With LAK on r2SCAN geometries, we obtain for an O atom (bonded to 3 In and 1 Zn; 2.64 Å from the defect) (the higher in coupling of 2 such) at an O vacancy holding one H (charge +1; as H on metal; the missing O was bonded to 3 In and 1 Ga; nearest metals Ga at 1.8 Å, In at 2.2 Å, In at 2.3 Å, In at 2.3 Å and In at 3.4 Å) in amorphous InGaZnO_x (In/Ga/Zn molar ratio 5/1/3) (remark: such values missed their lab check; a learned potential made the glass) a ¹⁷O quadrupole coupling constant (C_Q) of 4.08 MHz.
With LAK on r2SCAN geometries, we obtain for an O atom (bonded to 2 In and 2 Zn; 3.42 Å from the defect) at interstitial H (charge -1; as a hydroxyl; nearest metals Zn at 2.4 Å, Ga at 2.5 Å, In at 2.5 Å, In at 2.8 Å and Ga at 3.2 Å) in low-density amorphous structure of InGaZnO₄ at 5.53 grams per cubic centimetre (remark: such values missed their lab check; a learned potential made the glass; metals trap two of the electrons, and in HSE06 such forms are almost never as stable as charge +1; includes a lasting rearrangement of the glass; the sign means little, as η is near 1) a ¹⁷O quadrupole coupling constant (C_Q) of -2.78 MHz.
With LAK on r2SCAN geometries, we obtain for an O atom (bonded to 1 In and 2 Ga; 2.64 Å from the defect) at interstitial H (charge -1; as H on metal; nearest metals Ga at 1.7 Å, In at 2.3 Å, Ga at 2.5 Å, In at 2.8 Å and In at 3.1 Å) in indium gallium oxide (amorphous, 1 In per 5 Ga) (remark: such values missed their lab check; a learned potential made the glass; usually not the lowest form at this charge) a ¹⁷O quadrupole coupling constant (C_Q) of 3.75 MHz.
With r2SCAN with semicore states, we obtain for an O atom (bonded to 1 In and 2 Ga at 1.81 to 2.07 Å) in amorphous InGaZnO_x (In/Ga/Zn molar ratio 2/2/1) (sample 8, generated by quenching, no defect introduced) (remark: such values missed their lab check; a learned potential made the glass) a ¹⁷O quadrupole coupling constant (C_Q) of 5.50 MHz.
Calculations on an O atom (bonded to 2 In and 2 Zn at 2.01 to 2.22 Å) in amorphous InGaZnO_x (In/Ga/Zn molar ratio 5/1/6) (sample 1, generated by quenching, no defect introduced) with r2SCAN with semicore states (remark: such values missed their lab check; a learned potential made the glass) yield a ¹⁷O quadrupole coupling constant (C_Q) of 1.93 MHz.
Calculations on an O atom (bonded to 1 In, 1 Ga and 1 Zn; to 2 Ga and 1 Zn without the defect; 2.63 Å from the defect) at interstitial H (charge -1; as H on metal; nearest metals Zn at 1.7 Å, Ga at 1.9 Å, Zn at 2.6 Å, Ga at 2.9 Å and In at 3.0 Å) in amorphous InGaZnO_x (In/Ga/Zn molar ratio 1/2/1) with r2SCAN meta-GGA (remark: such values missed their lab check; a learned potential made the glass; usually not the lowest form at this charge; includes a lasting rearrangement of the glass) yield a ¹⁷O quadrupole coupling constant (C_Q) of -3.99 MHz and an electric-field-gradient (EFG) asymmetry η of 0.86.
Calculations on an O atom (bonded to 2 In and 1 Ga; 2.73 Å from the defect) at an O vacancy (charge 0; the missing O was bonded to 2 In and 1 Ga; nearest metals Ga at 1.6 Å, In at 1.9 Å, In at 2.4 Å, Ga at 3.0 Å and Ga at 3.4 Å) in indium gallium oxide (amorphous, 1 In per 2 Ga) with LAK on r2SCAN geometries (remark: such values missed their lab check; a learned potential made the glass) yield a ¹⁷O quadrupole coupling constant (C_Q) of 5.95 MHz.
With HSE06 on r2SCAN geometries, we obtain for an O atom (bonded to 1 In, 1 Ga and 2 Zn; 3.70 Å from the defect) at interstitial H (charge +1; as a hydroxyl; nearest metals Ga at 2.4 Å, Zn at 2.6 Å, Zn at 2.8 Å, Ga at 2.8 Å and In at 3.0 Å) in amorphous InGaZnO_x (In/Ga/Zn molar ratio 1/1/2) (remark: such values missed their lab check; a learned potential made the glass) a ¹⁷O quadrupole coupling constant (C_Q) of 4.44 MHz.
Calculations on an O atom (bonded to 2 Ga and 2 Zn at 1.89 to 2.19 Å) in amorphous In-Ga-Zn oxide (In:Ga:Zn = 1:3:2) (defect-free, quenched sample 2) with LAK on r2SCAN geometries (remark: such values missed their lab check; a learned potential made the glass; the sign means little, as η is near 1) yield a ¹⁷O quadrupole coupling constant (C_Q) of 2.86 MHz.
Calculations on an O atom (bonded to 2 In and 1 Zn; to 3 In and 1 Zn without the defect; 2.50 Å from the defect) at an O vacancy holding one H (charge +1; as H on metal; the missing O was bonded to 3 In; nearest metals In at 2.1 Å, In at 2.2 Å, In at 2.6 Å, Zn at 3.3 Å and Zn at 3.5 Å) in amorphous In-Ga-Zn oxide (In:Ga:Zn = 3:1:2) with r2SCAN meta-GGA (remark: such values missed their lab check; a learned potential made the glass) yield a ¹⁷O quadrupole coupling constant (C_Q) of 5.75 MHz and an electric-field-gradient (EFG) asymmetry η of 0.25.
Calculations on an O atom (bonded to 3 In and 1 Zn; 3.31 Å from the defect) at an O vacancy holding one H (charge +1; as H on metal; the missing O was bonded to 4 In; nearest metals In at 2.1 Å, In at 2.2 Å, In at 2.8 Å, Zn at 3.2 Å and In at 3.2 Å) in indium zinc oxide (amorphous, 1 In per 1 Zn) with r2SCAN meta-GGA (remark: such values missed their lab check; a learned potential made the glass; includes a lasting rearrangement of the glass) yield a ¹⁷O quadrupole coupling constant (C_Q) of 2.42 MHz and an electric-field-gradient (EFG) asymmetry η of 0.61.
With r2SCAN meta-GGA, we obtain for an O atom (bonded to 1 Ga and 3 Zn; 2.89 Å from the defect) at an O vacancy holding one H (charge +1; as H on metal; the missing O was bonded to 1 In and 2 Zn; nearest metals Zn at 2.0 Å, Zn at 2.2 Å, In at 2.5 Å, Zn at 3.0 Å and In at 3.1 Å) in amorphous In-Ga-Zn oxide (In:Ga:Zn = 2:1:3) (remark: such values missed their lab check; a learned potential made the glass) a ¹⁷O quadrupole coupling constant (C_Q) of -3.44 MHz and an electric-field-gradient (EFG) asymmetry η of 0.60.
With HSE06 on r2SCAN geometries, we obtain for an O atom (bonded to 2 In and 1 Ga; 3.66 Å from the defect) at an O vacancy (charge 0; the missing O was bonded to 3 In; nearest metals In at 1.8 Å, In at 2.2 Å, In at 2.3 Å, In at 2.8 Å and Ga at 3.8 Å) in amorphous In-Ga oxide (In:Ga = 3:1) (remark: such values missed their lab check; a learned potential made the glass) a ¹⁷O quadrupole coupling constant (C_Q) of 3.00 MHz.
Calculations on an O atom (bonded to 1 In and 3 Zn at 1.94 to 2.25 Å) in amorphous In-Zn oxide (In:Zn = 2:1) (defect-free, quenched sample 2) with r2SCAN meta-GGA (remark: such values missed their lab check; a learned potential made the glass) yield a ¹⁷O quadrupole coupling constant (C_Q) of 1.89 MHz and an electric-field-gradient (EFG) asymmetry η of 0.44.
Calculations on an O atom (of a hydroxyl; neighbours In at 2.24 Å (which has 5 O), In at 2.26 Å (6 O), In at 2.32 Å (6 O); H at 0.984 Å; 0.98 Å from the defect) at interstitial H (charge -1; as a hydroxyl; nearest metals In at 2.3 Å, Zn at 2.5 Å, In at 2.6 Å, Zn at 2.8 Å and In at 2.9 Å) in amorphous In-Ga-Zn oxide (In:Ga:Zn = 4:2:3) with LAK on r2SCAN geometries (remark: such values missed their lab check; a learned potential made the glass; metals trap two of the electrons, and in HSE06 such forms are almost never as stable as charge +1; includes a lasting rearrangement of the glass) yield a ¹⁷O quadrupole coupling constant (C_Q) of -5.54 MHz and an electric-field-gradient (EFG) asymmetry η of 0.26.
With r2SCAN meta-GGA, we obtain for an O atom (bonded to 2 Ga at 1.82 to 1.83 Å) in gallium zinc oxide (amorphous, 2 Ga per 1 Zn) (sample 2, generated by quenching, no defect introduced) (remark: such values missed their lab check; a learned potential made the glass) a ¹⁷O quadrupole coupling constant (C_Q) of 5.55 MHz and an electric-field-gradient (EFG) asymmetry η of 0.78.
Calculations on an O atom (bonded to 3 Ga; 3.74 Å from the defect) at an O vacancy holding two H (charge +2; as one H on metal and a hydroxyl; the missing O was bonded to 3 Ga; nearest metals Ga at 1.8 Å, Ga at 1.9 Å, Ga at 2.4 Å, Ga at 3.1 Å and Ga at 3.5 Å) in Ga₂O₃ in the amorphous phase with LAK on r2SCAN geometries (remark: such values missed their lab check; a learned potential made the glass) yield a ¹⁷O quadrupole coupling constant (C_Q) of 5.50 MHz.
Calculations on an O atom (bonded to 3 Zn; 2.97 Å from the defect) at an O vacancy holding one H (charge -1; as H on metal; the missing O was bonded to 2 Ga and 2 Zn; nearest metals Ga at 1.3 Å, Zn at 1.8 Å, Zn at 2.0 Å, Zn at 3.1 Å and Ga at 3.6 Å) in amorphous InGaZnO_x (In/Ga/Zn molar ratio 1/3/6) with HSE06 on r2SCAN geometries (remark: such values missed their lab check; a learned potential made the glass; metals trap two of the electrons, and in HSE06 such forms are almost never as stable as charge +1; includes a lasting rearrangement of the glass) yield a ¹⁷O quadrupole coupling constant (C_Q) of 4.40 MHz.
With r2SCAN meta-GGA, we obtain for an O atom (bonded to 2 In and 1 Ga; 3.45 Å from the defect) at interstitial H (charge +1; as a hydroxyl; nearest metals Zn at 2.3 Å, Zn at 2.5 Å, Zn at 2.5 Å, In at 2.6 Å and Ga at 2.7 Å) in amorphous InGaZnO_x (In/Ga/Zn molar ratio 1/1/4) (remark: such values missed their lab check; a learned potential made the glass) a ¹⁷O quadrupole coupling constant (C_Q) of 4.46 MHz and an electric-field-gradient (EFG) asymmetry η of 0.32.
Calculations on an O atom (bonded to 3 In and 1 Ga at 1.88 to 2.38 Å) in amorphous InGaZnO_x (In/Ga/Zn molar ratio 3/1/1) (sample 4, generated by quenching, no defect introduced) with HSE06 on r2SCAN geometries (remark: such values missed their lab check; a learned potential made the glass) yield a ¹⁷O quadrupole coupling constant (C_Q) of -3.46 MHz.
Calculations on an O atom (bonded to 1 Ga and 3 Zn; 2.99 Å from the defect) at an O vacancy (charge 0; the missing O was bonded to 2 Ga and 1 Zn; nearest metals Ga at 1.4 Å, Ga at 1.6 Å, Zn at 1.7 Å, Zn at 3.3 Å and Zn at 3.4 Å) in amorphous Ga-Zn oxide (Ga:Zn = 1:5) with LAK on r2SCAN geometries (remark: such values missed their lab check; a learned potential made the glass; the sign means little, as η is near 1) yield a ¹⁷O quadrupole coupling constant (C_Q) of -1.74 MHz.
With LAK on r2SCAN geometries, we obtain for an O atom (bonded to 1 In and 3 Zn at 1.96 to 2.13 Å) (the lower in coupling of 2 such) in amorphous In-Zn oxide (In:Zn = 1:3) (defect-free, quenched sample 4) (remark: such values missed their lab check; a learned potential made the glass) a ¹⁷O quadrupole coupling constant (C_Q) of -3.49 MHz.
Calculations on an O atom (bonded to 4 In; 2.56 Å from the defect) at interstitial H (charge -1; as H on metal; nearest metals In at 1.8 Å, In at 1.9 Å, Zn at 3.1 Å, In at 3.3 Å and Ga at 3.3 Å) in amorphous InGaZnO_x (In/Ga/Zn molar ratio 4/1/1) with HSE06 on r2SCAN geometries (remark: such values missed their lab check; a learned potential made the glass; usually not the lowest form at this charge) yield a ¹⁷O quadrupole coupling constant (C_Q) of -2.65 MHz.
With r2SCAN meta-GGA, we obtain for an O atom (bonded to 2 In, 1 Ga and 1 Zn; 2.67 Å from the defect) at interstitial H (charge -1; as a hydroxyl; nearest metals In at 2.6 Å, In at 2.7 Å, In at 2.9 Å, In at 2.9 Å and Ga at 3.2 Å) in amorphous InGaZnO_x (In/Ga/Zn molar ratio 3/2/1) (remark: such values missed their lab check; a learned potential made the glass; it may ionize in a larger cell; metals trap two of the electrons, and in HSE06 such forms are almost never as stable as charge +1) a ¹⁷O quadrupole coupling constant (C_Q) of -3.07 MHz and an electric-field-gradient (EFG) asymmetry η of 0.86.
With LAK on r2SCAN geometries, we obtain for an O atom (bonded to 4 Zn at 1.90 to 2.02 Å) in indium zinc oxide (amorphous, 1 In per 5 Zn) (sample 2, generated by quenching, no defect introduced) (remark: such values missed their lab check; a learned potential made the glass) a ¹⁷O quadrupole coupling constant (C_Q) of 2.15 MHz.
Calculations on an O atom (bonded to 2 In and 2 Zn; 3.62 Å from the defect) at an O vacancy (charge 0; the missing O was bonded to 1 In and 3 Zn; nearest metals In at 1.3 Å, Zn at 1.7 Å, Zn at 2.4 Å, Zn at 2.6 Å and Zn at 3.5 Å) in amorphous In-Zn oxide (In:Zn = 1:2) with r2SCAN meta-GGA (remark: such values missed their lab check; a learned potential made the glass) yield a ¹⁷O quadrupole coupling constant (C_Q) of -2.22 MHz and an electric-field-gradient (EFG) asymmetry η of 0.16.
Calculations on an O atom (bonded to 2 In and 2 Zn; 3.11 Å from the defect) at interstitial H (charge -1; as a hydroxyl; nearest metals Zn at 2.4 Å, Zn at 2.4 Å, Zn at 2.6 Å, In at 2.9 Å and In at 3.0 Å) in amorphous InGaZnO_x (In/Ga/Zn molar ratio 2/1/2) with HSE06 on r2SCAN geometries (remark: such values missed their lab check; a learned potential made the glass; it may ionize in a larger cell; metals trap two of the electrons, and in HSE06 such forms are almost never as stable as charge +1; includes a lasting rearrangement of the glass; the sign means little, as η is near 1) yield a ¹⁷O quadrupole coupling constant (C_Q) of 3.31 MHz.
Calculations on an O atom (bonded to 3 In; 3.96 Å from the defect) at interstitial H (charge -1; as a hydroxyl; nearest metals In at 2.6 Å, In at 2.7 Å, In at 3.0 Å, In at 3.1 Å and In at 3.2 Å) in amorphous In2O3 with LAK on r2SCAN geometries (remark: such values missed their lab check; a learned potential made the glass; it may ionize in a larger cell; metals trap two of the electrons, and in HSE06 such forms are almost never as stable as charge +1; includes a lasting rearrangement of the glass) yield a ¹⁷O quadrupole coupling constant (C_Q) of 4.96 MHz.
Calculations on an O atom (bonded to 3 In and 1 Ga; 2.87 Å from the defect) at an O vacancy holding two H (charge 0; as two H on metals; the missing O was bonded to 4 In; nearest metals In at 1.9 Å, In at 2.4 Å, In at 2.6 Å, In at 3.5 Å and In at 3.6 Å) in amorphous In-Ga-Zn oxide (In:Ga:Zn = 2:1:1) with LAK on r2SCAN geometries (remark: such values missed their lab check; a learned potential made the glass; includes a lasting rearrangement of the glass) yield a ¹⁷O quadrupole coupling constant (C_Q) of 3.63 MHz.
With r2SCAN meta-GGA, we obtain for an O atom (bonded to 3 Ga; 3.86 Å from the defect) at interstitial H (charge +1; as a hydroxyl; nearest metals Ga at 2.5 Å, Zn at 2.5 Å, In at 3.0 Å, Ga at 3.4 Å and In at 3.4 Å) in amorphous InGaZnO_x (In/Ga/Zn molar ratio 1/4/1) (remark: such values missed their lab check; a learned potential made the glass) a ¹⁷O quadrupole coupling constant (C_Q) of 4.89 MHz and an electric-field-gradient (EFG) asymmetry η of 0.26.
Calculations on an O atom (bonded to 2 In and 1 Ga; 2.52 Å from the defect) at interstitial H (charge +1; as a hydroxyl; nearest metals Ga at 2.4 Å, Zn at 2.8 Å, In at 2.8 Å, In at 3.4 Å and In at 3.5 Å) in amorphous InGaZnO_x (In/Ga/Zn molar ratio 2/3/1) with r2SCAN meta-GGA (remark: such values missed their lab check; a learned potential made the glass) yield a ¹⁷O quadrupole coupling constant (C_Q) of 3.69 MHz and an electric-field-gradient (EFG) asymmetry η of 0.55.